First-principles data

[r²SCAN ΔSCF on r²SCAN+rVV10 geometries] clean Rh(111), surface Rh atom (bonded to 9 Rh, and to I of the adsorbate; level with the adsorbate-free surface's top heavy atom; one of 7 alike) beside reacted TiI4 (split into I3Ti (on Rh) and I (on Rh)), adsorbate coverage of 1.01 per nm² (remark: its lab check passed, but had no case like this; other products may be lower): Rh 3d5/2 core-level binding energy (CLBE, Fermi-level reference, aligned to one measured peak) = 306.87 eV, Rh 3d5/2 CLS relative to the substrate component = -0.35 eV, initial-state Rh 3d5/2 chemical shift referenced to the substrate signal = -0.46 eV, relaxation contribution to the Rh 3d5/2 chemical shift with respect to the substrate peak = 0.11 eV